{"compound": "CH3C(CH2)OH(ads) on Pt(111)", "method": "detailed balance with unit sticking on optB88-vdW//rev-vdW-DF2", "remark": "the same calculation in rev-vdW-DF2 missed its lab check on binding energies", "log10 of the desorption rate constant in s⁻¹ (200 °C)": 2.3, "log10 of the desorption rate constant in s⁻¹ (300 °C)": 5.0, "log10 of the desorption rate constant in s⁻¹ (400 °C)": 6.9}
{"compound": "SiI3OCH(CH3)2 on Si/Ti-terminated Ti5Si3(0001)", "method": "detailed balance with unit sticking on r²SCAN+rVV10//rev-vdW-DF2", "remark": "the same calculation in rev-vdW-DF2 missed its lab check on binding energies; run without spin, with rev-vdW-DF2's change with spin added; the program warned about an electronic state; an adsorbate has partly split", "log10 of the desorption rate constant in s⁻¹ (200 °C)": -15.8, "log10 of the desorption rate constant in s⁻¹ (300 °C)": -9.8, "log10 of the desorption rate constant in s⁻¹ (400 °C)": -5.6}
{"compound": "adsorbed AlHI2 on the Al-terminated ZrAl3(110) slab in the D0₂₃ structure", "method": "detailed balance with unit sticking on optB88-vdW//rev-vdW-DF2", "remark": "the same calculation in rev-vdW-DF2 missed its lab check on binding energies", "log10 of the desorption rate constant in s⁻¹ (200 °C)": -8.5, "log10 of the desorption rate constant in s⁻¹ (300 °C)": -4.0, "log10 of the desorption rate constant in s⁻¹ (400 °C)": -0.9}
{"compound": "MoBr4 on Si-terminated Mo5Si3(110)", "method": "detailed balance with unit sticking on optB88-vdW//rev-vdW-DF2", "remark": "the same calculation in rev-vdW-DF2 missed its lab check on binding energies; some starts fell apart, so it may be short-lived", "log10 of the desorption rate constant in s⁻¹ (200 °C)": -14.2, "log10 of the desorption rate constant in s⁻¹ (300 °C)": -8.6, "log10 of the desorption rate constant in s⁻¹ (400 °C)": -4.7}
{"compound": "Co/Si-terminated CoSi2(110) with adsorbed cyclo-CH(SiI3)CHCHCHCH", "method": "detailed balance with unit sticking on optB88-vdW//rev-vdW-DF2", "remark": "the same calculation in rev-vdW-DF2 missed its lab check on binding energies", "log10 of the desorption rate constant in s⁻¹ (200 °C)": 2.9, "log10 of the desorption rate constant in s⁻¹ (300 °C)": 5.9, "log10 of the desorption rate constant in s⁻¹ (400 °C)": 8.1}
{"compound": "CH2CCHNCH2 adsorbed on Al/Cu-terminated θ-CuAl2 (101) slab", "method": "detailed balance with unit sticking on rev-vdW-DF2", "remark": "this method missed its lab check on binding energies", "log10 of the desorption rate constant in s⁻¹ (200 °C)": -8.6, "log10 of the desorption rate constant in s⁻¹ (300 °C)": -3.7, "log10 of the desorption rate constant in s⁻¹ (400 °C)": -0.3}
{"compound": "Al(dmap)Cl2 adsorbed on Al-terminated NiAl(100)", "system": "dmap: 1-dimethylamino-2-propoxide", "method": "detailed balance with unit sticking on rev-vdW-DF2", "remark": "this method missed its lab check on binding energies", "log10 of the desorption rate constant in s⁻¹ (200 °C)": -8.7, "log10 of the desorption rate constant in s⁻¹ (300 °C)": -4.0, "log10 of the desorption rate constant in s⁻¹ (400 °C)": -0.7}
{"compound": "SiCl3OCH3 adsorbed on Si-terminated ZrSi2(021) (axes c < a < b)", "method": "detailed balance with unit sticking on rev-vdW-DF2", "remark": "this method missed its lab check on binding energies; an adsorbed state has a lower form, perhaps behind a barrier", "log10 of the desorption rate constant in s⁻¹ (200 °C)": 12.7, "log10 of the desorption rate constant in s⁻¹ (300 °C)": 13.3, "log10 of the desorption rate constant in s⁻¹ (400 °C)": 13.8}